DFT results

a Ga dangling bond (backed by three N) with Ge in place of the Ga near the interface of Si3N4 on the polar faces of GaN, 0.6 Å into the GaN from interface 1, the Ga face, (0001), of GaN against Si3N4 by HISS (remark: one site in one model; a hybrid's energy for a metal is a doubtful reference; not checked against measurements) => passivation reaction energy (negative if exothermic) exchanging atoms with Ge and α-Ga (Fermi level at mid-gap of GaN) 1.22 eV